DFT results

[PBEsol] Ga3AlAs4 (P1), under +1% of biaxial strain in the (001) plane ({311} on the underlying cubic axes): cell parameter a = 4.047 Å, cell length b = 6.893 Å, lattice constant c = 7.005 Å
[r2SCAN] α-SrSi2, As substituting for Si (As_Si), substituted fraction x = 1/16: cell parameter a = 6.568 Å, mean dopant–neighbour distance over the 3 closest atoms = 2.522 Å, relative change in volume per atom = 1.106 %